gaseous Ge(NMe2)2, name: bis(dimethylamido)germanium; ωB97X-D3(BJ); zero point energy (ZPE): 4.508 eV
gaseous SbO2F, name: fluorodioxoantimony; ωB97X-D3(BJ); zero point energy (ZPE): 0.192 eV
gaseous Si(OMe)3(OtBu)⁺, doublet, cation of: (tert-butoxy)trimethoxysilane; ωB97X-D3(BJ); zero point energy (ZPE): 6.935 eV
gaseous GaMe3, name: trimethylgallium (TMGa); ωB97X-D3(BJ); zero point energy (ZPE): 2.907 eV
gaseous MnCpF⁺, quintet, cation of: (cyclopentadienyl)fluoromanganese; ωB97X-D3(BJ); zero point energy (ZPE): 2.316 eV
gaseous InCl3(py)⁺, doublet, cation of: trichloro(pyridine)indium; ωB97X-D3(BJ); zero point energy (ZPE): 2.598 eV
gaseous Hf(MeCp)(NMe2)3⁺, doublet, cation of: tris(dimethylamido)(methylcyclopentadienyl)hafnium; ωB97X-D3(BJ); zero point energy (ZPE): 9.773 eV
gaseous VOBr⁺, doublet, cation of: bromooxovanadium; ωB97X-D3(BJ); zero point energy (ZPE): 0.113 eV
gaseous HfOF⁺, singlet, cation of: fluorooxohafnium; ωB97X-D3(BJ); zero point energy (ZPE): 0.123 eV
gaseous SnEt2Cl2⁻, doublet, anion of: dichlorodiethyltin; ωB97X-D3(BJ); zero point energy (ZPE): 3.585 eV
gaseous HfCp2(OH)2, name: bis(cyclopentadienyl)dihydroxohafnium; ωB97X-D3(BJ); zero point energy (ZPE): 5.351 eV
gaseous BMe2(O2CH)⁺, doublet, cation of: (formato)dimethylborane; ωB97X-D3(BJ); zero point energy (ZPE): 2.727 eV